Calculated properties

amorphous InGaZnO4 (cooled at 3 K/ps), O atom (bonded to 1 In, 1 Ga and 1 Zn; to 2 In and 1 Ga without the defect; 2.09 Å from the defect) at an O vacancy holding two H (charge +2; as one H on metal and a hydroxyl; the missing O was bonded to 2 In and 1 Zn; nearest metals In at 2.1 Å, Zn at 2.1 Å, In at 2.2 Å, Ga at 2.9 Å and Zn at 3.4 Å) by LAK on r2SCAN geometries (remark: such values missed their lab check; a learned potential made the glass) → oxygen-17 quadrupolar coupling C_Q 3.20 MHz
the reaction Mo(N(CH3)2)* → Mo* + N(CH3)2* on Mo/N-terminated β-Mo2N(001) by RPBE//rev-vdW-DF2 → activation barrier relative to the adsorbed reactant 0.93 eV
bare tungsten(110), MoCl5 adsorbed, 1.13 nm² periodic slab model by rev-vdW-DF2//r2SCAN+rVV10 (remark: this method missed its lab check on desorption; a lower, reacted state exists; its electronic state is in doubt) → adsorption energy of the intact molecule, negative when bound -6.19 eV
added Cu atom in a-Si:H (H content 10 at.%), charge 0 e, most stable site in each amorphous cell, cell-averaged by DD-PBE0 on r2SCAN geometries (remark: not checked against measurements; a learned potential made the glass; charge or spin leaves the guest in some cells; the glass settled further in some cells) → E_sol vs. isolated Cu atom -3.14 eV
bare NiAl(110), C atom (bonded to 3 H and C; one of 3 alike) of intact adsorbed GaEt3, coverage 1.08 per nm² by r2SCAN ΔSCF on r2SCAN+rVV10 geometries (remark: its lab check passed, but had no case like this; at best metastable, as a reacted form is lower) → C 1s binding energy (referenced to the Fermi level, calibrated to one measured line) 284.26 eV
isolated neutral B–Nb atom pair, lowest electronic state found, positive when Nb carries the partial positive charge by scalar-relativistic r2SCAN → μ at 0.9 Å separation 3.88 D, μ at 1 Å separation 4.34 D, μ at 1.1 Å separation 3.32 D, μ at 1.2 Å separation 4.31 D, μ at 1.3 Å separation 4.70 D, μ at 1.4 Å separation 4.82 D
dissociation of adsorbed SiBr2I2 into SiBr2I* and I* on Si-terminated C54 TiSi2(111) by harmonic transition-state theory on r2SCAN+rVV10//rev-vdW-DF2 (remark: the same calculation in rev-vdW-DF2 missed its lab check on barriers) → log10(k1/s⁻¹), forward step, T = 200 °C 10.1, log10(k1/s⁻¹), forward step, T = 300 °C 10.7, log10(k1/s⁻¹), forward step, T = 400 °C 11.0, log10 of the reverse rate constant in s⁻¹ at 300 °C, per site at unit coverages 0.0, log10 of the probability of reaction per surface impingement from the gas at 300 °C -1.7
unsupported (110) nanosheet comprising 6 cationic layers of t-Hf0.5Zr0.5O2 (P42/nmc), indexed on a 3.6 × 3.6 × 5.2 Å cell, Hf and Zr in alternate planes, at +1.5% biaxial strain, bare, held to its symmetry by one-shot HSE06 on r2SCAN+rVV10 orbitals and geometries (remark: this method missed its lab check; keeps its phase only while its symmetry is held; the k-mesh can miss a band edge) → ionization energy from the bulk VBM averaged over both surfaces 8.72 eV
bare molybdenum(110), methoxytrimethylsilane adsorbed, 1.12 nm² periodic slab model by r2SCAN+rVV10 → adsorption energy of the intact molecule, negative when bound -1.05 eV
scission of SiClI2* into SiClI* and I* on the (011) face of PtSi terminated by Si (axes b < a < c) by RPBE//rev-vdW-DF2 (remark: a bond is so stretched that an adsorbate may be little more than its pieces; further bonds break past the saddle) → activation barrier relative to the adsorbed reactant 0.09 eV
the reaction SiH3CH3* → SiH2CH3* + H* on Si-terminated IrSi(011) (axes b < a < c) by rev-vdW-DF2 (remark: this method missed its lab check; the saddle has no imaginary mode on a rigid slab; it probably has a faster way to split; the saddle is mainly another motion than the bond's breaking) → activation barrier relative to the adsorbed reactant 0.04 eV, transition-state energy relative to the gas-phase reactant -0.35 eV
free-standing 2H-WS2 monolayer containing Nb_W beside V_S by HSE06 (remark: such sites, shapes and spins missed their lab check) → nearest-neighbour Nb–S distance in charge state -1 2.43 Å, Bader charge on Nb (q = -1) 1.57 e
[Fe(C2O4)(H2O)4]⁺(aq)/[Fe(C2O4)(H2O)4](aq) half-cell, ligand, in any protonation state: oxalate by ωB97M-V/C-PCM//B3LYP-D4 with no outer waters and a literature proton hydration energy (remark: the same calculation in ωB97M-V/SMD missed its lab check) → standard redox potential (vs. SHE) 1.37 V
bare ruthenium(0001), reaction C6H6N* + H2O → aniline + OH* at a full inhibitor layer of aniline (bound by aniline → C6H6N* + ½ H2; 1.9 per nm²), 1.57 nm² periodic slab model by optB88-vdW//r2SCAN+rVV10 (remark: r2SCAN+rVV10 missed its lab check on layers' densities and losses) → ΔE‡ (from the adsorbed state) 0.06 eV, TS energy relative to separated reactants -0.76 eV, energy of the adsorbed products relative to the separated reactants -0.87 eV, ΔEr for non-interacting reactants going to non-interacting products 1.59 eV, reaction energy between isolated reactants and isolated products, surface annealed 1.50 eV, product desorption energy 2.46 eV
gas-phase elimination of an atomic hydrogen anion from InH2(AsH3)⁻ to leave InH(AsH3) by ωB97M-V//ωB97X-D3(BJ) (remark: not checked against measurements) → dissociation energy at 0 K 2.12 eV
amorphous SiO2 network averaging 1/6 OH group per Si atom (model stoichiometry Si36O75H6), one triplet O2 molecule, at the transition state in the bottleneck of one cell, centered 2.37 Å from the nearest atom of the unperturbed glass, shortest contact O···O 2.64 Å by r2SCAN+rVV10 (remark: the glass is a bond-switching model; the search can miss sites where the gas takes an electron or reacts) → rigid-host harmonic ω_max of the guest 1620 cm-1, 2nd highest guest harmonic frequency in the frozen-host approximation 230 cm-1, rigid-host harmonic frequency ω of guest mode 3 (in descending order of frequency) 180 cm-1, 4th highest harmonic frequency of the guest (host atoms fixed) 120 cm-1, 5th highest harmonic frequency of the guest (host atoms fixed) 100 cm-1
H2S on non-crystalline Si3N4 with surface densities of 4.3 F and 4.3 NH per nm², coverage 0.86 × 10¹⁴ cm⁻², molecular state by r2SCAN+rVV10 (remark: one small patch, and a learned potential made the glass; the surface is metastable, as it has a lower form) → S-H(ads)···N hydrogen bond length (shortest, H···N) 2.27 Å, largest Δd(S-H) on adsorption 0.012 Å
Cl segregant at the N-terminated Cu(111)/TiN(111) coincidence interface, A = 0.66 nm² per solute, coincidence lattice of 4:3 surface meshes, azimuthal rotation 30°, TiN strained by -2.4% and -2.4% by r²SCAN (remark: this method missed its lab check; an idealized interface, with no sites tried inside the TiN) → free-surface minus interface segregation energy per solute atom (Rice-Wang, negative = embrittling), with the solute on the Cu fracture surface -3.37 eV, change in work of separation per unit area (solute on the Cu fracture surface) -0.81 J/m²
(0001) face of bare cobalt, ordered monolayer of the phosphonic acid C2H7O3P (R-PO(OH)2 → RPO3H* + ½ H2, R = ethyl), coverage 3.81 molecules nm⁻², 1 per surface cell by optB88-vdW on rev-vdW-DF2 geometries (remark: not checked against measurements; uncertain by about 0.2 μB) → m_spin(coated FM slab) − m_spin(uncoated FM slab) 0.0 μB per molecule
180° polarization domain wall on (21-30) in wurtzite-structure SiC, IDB* with kinks 2.5 u.c. apart, migration step = shift of the existing kinks, -4% biaxial strain ⊥ c by r2SCAN+rVV10 (remark: not checked against measurements) → domain wall formation energy (DWE) 647 mJ/m², domain-wall migration barrier per unit area 480.8 mJ/m², threshold field for barrier-free displacement of the whole domain wall at 0 K 42 MV/cm, change in polarization across the domain wall 420.6 μC/cm²
bare anatase TiO2(101), ordered monolayer of the alcohol C4H10O (R-OH → RO* + H*, R = butyl, H* on a surface anion), 5.17 molecules per nm², 2 per cell by BEEF-vdW on rev-vdW-DF2 geometries (remark: not checked against measurements; protons moved, so the layer isn't quite the equation's product) → monolayer formation energy per molecule from the uncoated substrate and the vapor (negative values favorable) -0.83 eV
SiHFCl⁺ + I + 2e⁻ channel in electron ionization of gaseous SiHFClI by ωB97M-V//ωB97X-D3(BJ) (remark: not checked against measurements) → thermodynamic threshold (T = 0 K) 11.15 eV
the aqueous equilibrium [SiO2(OH)2]²⁻ + C6H8O7 ⇌ [Si(C6H5O7)(OH)3]²⁻ + H2O, ligand, in any protonation state: citrate by r2SCAN-D4/SMD//B3LYP-D4 with no outer waters (remark: not checked against measurements, and ωB97M-V/SMD's mean absolute error on binding constants is 8.1 log units) → log K at 25 °C 28.7
ligand-exchange intermediate for RuCl4(g) + BH3(g) → RuHCl3(g) + BH2Cl(g), singlet state, old and new bonds both present by ωB97X-D3(BJ) → d(B–Cl) for the bond formed by the reaction 1.79 Å, B-Cl Mayer bond order (bond formed by the reaction) 1.11